DFT results

formula, system, method, remark, result
reaction Al(C2H5)3* → Al(C2H5)2* + C2H5* on Al/Ni-terminated NiAl(110) precovered with 3.0 Me-amd per nm², "1.64 nm² cell, Me-amd: N,N'-dimethylacetamidinate", RPBE//rev-vdW-DF2, "the barrier may be too high, as the path starts above the reactants' lowest state", "transition-state level on the energy profile, with the gas-phase reactant as zero 5.02 eV"
the reaction SiI3CH3* → CH3* + SiI3* on Sc/Si-terminated ScSi(010) (axes c < a < b), -, rev-vdW-DF2, "this method missed its lab check; it probably has a faster way to split; only an estimate, as no saddle converged; a reactant or product has no intact minimum", "transition-state level on the energy profile, with the gas-phase reactant as zero -1.06 eV"
reaction Ru(EtCp)(dmpd)* → Ru(EtCp)* + dmpd* on Ru(0001) precovered with 7.5 CO per nm², "1.59 nm² cell, dmpd: 2,4-dimethylpentadienyl", optB88-vdW//rev-vdW-DF2, "the same calculation in rev-vdW-DF2 missed its lab check on clean surfaces' barriers; the barrier may be too high, as the path starts above the reactants' lowest state; any barrier to entering the layer is left out; DFT didn't follow the whole path", "transition-state level on the energy profile, with the gas-phase reactant as zero 0.12 eV"
the reaction HCl* → Cl* + H* on Si-terminated tetragonal WSi2(112) precovered with 12.1 F per nm², 1.24 nm² cell, optB88-vdW//rev-vdW-DF2, "the same calculation in rev-vdW-DF2 missed its lab check on clean surfaces' barriers; the layer has a lower arrangement that the search missed; the surface itself rearranges; the layer rearranges into a higher form than its reference, and a lower one may exist; the search may have missed a lower arrangement of the layer; may include a further rebuilding of the surface; the saddle is mainly another motion than the bond's breaking", "transition-state level on the energy profile, with the gas-phase reactant as zero 0.47 eV; transition-state energy relative to that on the clean surface, both referenced to the gas phase 0.53 eV"
surface reaction SiHCl3* → SiHCl2* + Cl* over Si-terminated Mo3Si(110) with a preadsorbed Cl density of 8.9 per nm², 1.35 nm² surface supercell, RPBE//rev-vdW-DF2, "the saddle has no imaginary mode on a rigid slab; the surface itself rearranges; the layer rearranges into a higher form than its reference, and a lower one may exist; DFT didn't follow the whole path; the saddle is mainly another motion than the bond's breaking", "transition-state level on the energy profile, with the gas-phase reactant as zero 5.00 eV"
the reaction CH3CH2OH* → CH3CHOH* + H* on Mo(110) precovered with 2.7 CH2CHCH2 per nm², 1.12 nm² cell, RPBE//rev-vdW-DF2, any barrier to entering the layer is left out, "transition-state level on the energy profile, with the gas-phase reactant as zero 1.06 eV"
reaction chd* → cyclo[CH2CHCHCHCHCH]* + H* on Rh(111) precovered with 2.5 Me-amd per nm², "1.57 nm² cell, Me-amd: N,N'-dimethylacetamidinate, chd: 1,3-cyclohexadiene", r2SCAN+rVV10//rev-vdW-DF2, the same calculation in rev-vdW-DF2 missed its lab check on clean surfaces' barriers; any barrier to entering the layer is left out; the slab's lower magnetic state isn't used, "transition-state level on the energy profile, with the gas-phase reactant as zero -1.96 eV"
"dissociation of adsorbed SiCl4 into adsorbed SiCl3 and Cl on Br-covered, Si-terminated tetragonal MoSi2(112) (6.5 Br nm⁻²)", 1.24 nm² surface supercell, rev-vdW-DF2, "this method missed its lab check on clean surfaces' barriers; the layer has a lower arrangement that the search missed; the surface itself rearranges; the layer rearranges into a higher form than its reference, and a lower one may exist", "transition-state level on the energy profile, with the gas-phase reactant as zero 1.45 eV"